Calculated properties

Task: estimate the r2SCAN result for Mg6PtBi2 [P-62m].
Answer: colour parameter L* 80, redness (a*) -2, b* value 1 and CIE 1976 a,b chroma 2

Task: estimate the r2SCAN result for NiSnTb [#62].
Answer: colour parameter L* 72, redness (a*) 3, b* value 0.00 and CIE 1976 a,b chroma 3

Q: What does r2SCAN give for CuRuY [#74]?
A: The colour parameter L* is 82, the redness (a*) is -2, the b* value is 5 and the CIE 1976 a,b chroma is 6.

Task: estimate the r2SCAN result for Mo2AsS2 [P21/m].
Answer: colour parameter L* 71, redness (a*) -2, b* value -3 and CIE 1976 a,b chroma 3

Task: estimate the r²SCAN+rVV10 result for As₂Ba₂Bi [#71].
Answer: colour parameter L* 72, redness (a*) 3, b* value 2 and CIE 1976 a,b chroma 4

Task: estimate the r2SCAN result for BHf₂In [#194].
Answer: colour parameter L* 71, redness (a*) 0.00, b* value 4 and CIE 1976 a,b chroma 4

Q: What does r2SCAN give for GeNbSc [#129]?
A: The colour parameter L* is 76, the redness (a*) is 1, the b* value is -2 and the CIE 1976 a,b chroma is 2.

Q: What does r2SCAN give for AlMn₂V [#123]?
A: The colour parameter L* is 74, the redness (a*) is -1, the b* value is -5 and the CIE 1976 a,b chroma is 5.